compound	system	method	remark	mean effective coordination number (ECoN) of Sr	avg. bond length (Sr) [angstrom]	avg. Sr partial charge (Bader) [e]	distance from the O vacancy to the nearest Sr atom [angstrom]	mean bond-vector change far from the dopant atoms [angstrom]
isolated slab with 6 metal-atom layers built from bulk ferroelectric Pca21 Hf0.5Zr0.5O2 in the (100) orientation	polar axis c, Hf and Zr in alternate planes, 1×2 cell, bare, doped with 1 Sr for Hf and 1 O vacancy per 51 Å² cell, dopants in the middle layers	r²SCAN+rVV10	not checked against measurements	6.1	2.404	1.58	1.86	0.12